We ran LDA on ordered Sn0.5Ge0.4Si0.1 (Cm) and found that its density of electronic states g(E) within roughly 0.2 eV on either side of the Fermi level is 0.073 states/eV per atom, its Hill shear modulus is 37.97 GPa, its Hill-averaged Young's modulus is 93.34 GPa, its Voigt-Reuss-Hill Poisson ratio ν_VRH is 0.229, its empirically estimated Vickers hardness is 5.733 GPa and its polycrystalline P-wave velocity is 4.370 km/s.
When Rb2CrF6 (Fm-3m) (biaxial ε∥ = +1%, (001) plane) is calculated with PBEsol (remark: doubtful: the average over energy may be far from the value at the Fermi level itself, and can even change the other way), the density of electronic states g(E) within roughly 0.2 eV on either side of the Fermi level is 0.832 states/eV per atom.
When Sn2GeSb (Cm) is calculated with MS2, the density of electronic states g(E) within roughly 0.2 eV on either side of the Fermi level is 0.442 states/eV per atom and the average electron speed at the Fermi level is 9.561 10⁵ m/s.
When ScTiC2 (R-3m) is calculated with PBE, the density of electronic states g(E) within roughly 0.2 eV on either side of the Fermi level is 0.449 states/eV per atom and the average electron speed at the Fermi level is 5.505 10⁵ m/s.
When HfTi3CN3 (Amm2) is calculated with PBEsol, the density of electronic states g(E) within roughly 0.2 eV on either side of the Fermi level is 0.337 states/eV per atom.
When AgInAu2Sn (P3m1) (6 GPa) is calculated with PBE, the density of electronic states g(E) within roughly 0.2 eV on either side of the Fermi level is 0.307 states/eV per atom.
When Al2Ru (Fm-3m) (at the lattice parameters of Al2Cu) is calculated with PBEsol+SOC, the density of electronic states g(E) within roughly 0.2 eV on either side of the Fermi level is 0.380 states/eV per atom and the average electron speed at the Fermi level is 8.091 10⁵ m/s.
When CoZnO2 (P-6m2) is calculated with LDA, the density of electronic states g(E) within roughly 0.2 eV on either side of the Fermi level is 0.571 states/eV per atom, the degree of spin polarisation around EF is -68.77 % and the largest single-site spin moment (m_max) is 2.396 μ_B.
When NbW3C2N2 (Pmm2) (-2% biaxial strain in the (001) plane) is calculated with r2SCAN, the density of electronic states g(E) within roughly 0.2 eV on either side of the Fermi level is 0.211 states/eV per atom and the average in-plane normal stress (+ tensile, − compressive) is -18.94 GPa.
When Cu2PF (R-3m) is calculated with LDA, the density of electronic states g(E) within roughly 0.2 eV on either side of the Fermi level is 0.327 states/eV per atom and the average electron speed at the Fermi level is 5.810 10⁵ m/s.
When P (Cmce) (biaxial ε∥ = +0.5%, (010) plane) is calculated with LDA, the density of electronic states g(E) within roughly 0.2 eV on either side of the Fermi level is 0.049 states/eV per atom, the strain-induced change in total energy is 0.342 meV/atom and the average in-plane normal stress (+ tensile, − compressive) is 0.766 GPa.
We ran PBEsol on MnHg2Sn2 (Fmmm) and found that its density of electronic states g(E) within roughly 0.2 eV on either side of the Fermi level is 0.366 states/eV per atom, its degree of spin polarisation around EF is 51.18 % and its largest single-site spin moment (m_max) is 1.061 μ_B.
When Mo3Ru5 (Pmm2) is calculated with r2SCAN, the density of electronic states g(E) within roughly 0.2 eV on either side of the Fermi level is 0.993 states/eV per atom.
We ran PBE on AuLiSe (P4/mmm) and found that its density of electronic states g(E) within roughly 0.2 eV on either side of the Fermi level is 0.300 states/eV per atom and its average electron speed at the Fermi level is 6.398 10⁵ m/s.
When FeSi (Pm-3m) is calculated with r2SCAN (remark: doubtful), the density of electronic states g(E) within roughly 0.2 eV on either side of the Fermi level is 0.191 states/eV per atom and the average electron speed at the Fermi level is 1.943 10⁵ m/s.
We ran PBE on Pb2MgIrO6 (Fm-3m) and found that its density of electronic states g(E) within roughly 0.2 eV on either side of the Fermi level is 0.599 states/eV per atom.
We ran r2SCAN on TiTa2NbC4 (Cmmm) (biaxial ε∥ = +0.8%, (001) plane) and found that its density of electronic states g(E) within roughly 0.2 eV on either side of the Fermi level is 0.306 states/eV per atom.
We ran PBE on Sr2RuSnO6 (P4/mmm) (remark: doubtful) and found that its density of electronic states g(E) within roughly 0.2 eV on either side of the Fermi level is 0.366 states/eV per atom, its degree of spin polarisation around EF is -2.04 % and its largest single-site spin moment (m_max) is 1.049 μ_B.
When ordered Mg0.25Cd0.25Zn0.5O (P4mm) is calculated with PBEsol, the density of electronic states g(E) within roughly 0.2 eV on either side of the Fermi level is 0.076 states/eV per atom.
When Co3AlC (Pm-3m) (at the lattice parameters of Co3SnC) is calculated with PBEsol, the density of electronic states g(E) within roughly 0.2 eV on either side of the Fermi level is 0.628 states/eV per atom and the largest single-site spin moment (m_max) is 0.000 μ_B.
We ran SCAN on RuMo (R-3m) and found that its density of electronic states g(E) within roughly 0.2 eV on either side of the Fermi level is 0.950 states/eV per atom.
When Hf2Zr2C3As (R-3m) is calculated with LDA, the density of electronic states g(E) within roughly 0.2 eV on either side of the Fermi level is 0.203 states/eV per atom.
When AlBNP (P3m1) is calculated with rVV10, the density of electronic states g(E) within roughly 0.2 eV on either side of the Fermi level is 0.216 states/eV per atom.
When ordered Sn0.5Si0.125Ge0.375 (Pm) is calculated with r2SCAN+rVV10, the density of electronic states g(E) within roughly 0.2 eV on either side of the Fermi level is 0.010 states/eV per atom.
When PtNi3Ge2Si2 (Pm) (biaxial ε∥ = -1%, (001) plane) is calculated with PBE, the density of electronic states g(E) within roughly 0.2 eV on either side of the Fermi level is 0.349 states/eV per atom, the strain-induced change in total energy is 1.841 meV/atom and the average in-plane normal stress (+ tensile, − compressive) is -2.119 GPa.
When Mo2CB (R-3m) is calculated with LDA+SOC, the density of electronic states g(E) within roughly 0.2 eV on either side of the Fermi level is 0.382 states/eV per atom and the average electron speed at the Fermi level is 3.992 10⁵ m/s.
When Hf2Nb3CN4 (Immm) is calculated with PW91, the density of electronic states g(E) within roughly 0.2 eV on either side of the Fermi level is 0.398 states/eV per atom.
When Sn2C3Si3 (R3m) is calculated with PBEsol, the density of electronic states g(E) within roughly 0.2 eV on either side of the Fermi level is 0.238 states/eV per atom.
When La3Sc (Imm2) (-1.2% uniaxial strain along [010]) is calculated with BLYP (remark: doubtful: the average over energy may be far from the value at the Fermi level itself, and can even change the other way), the density of electronic states g(E) within roughly 0.2 eV on either side of the Fermi level is 1.890 states/eV per atom.
We ran optB88-vdW on WVSeTe3 (P3m1) (biaxial ε∥ = +2.4%, (0001) plane) and found that its density of electronic states g(E) within roughly 0.2 eV on either side of the Fermi level is 0.154 states/eV per atom, its degree of spin polarisation around EF is -47.08 % and its largest single-site spin moment (m_max) is 1.034 μ_B.
When AuTlAsCl (P3m1) is calculated with rev-vdW-DF2, the density of electronic states g(E) within roughly 0.2 eV on either side of the Fermi level is 0.556 states/eV per atom and the average electron speed at the Fermi level is 3.054 10⁵ m/s.
When Ce2AsO2 (I4/mmm) is calculated with PBE, the density of electronic states g(E) within roughly 0.2 eV on either side of the Fermi level is 1.843 states/eV per atom, the degree of spin polarisation around EF is 91.23 % and the largest single-site spin moment (m_max) is 0.428 μ_B.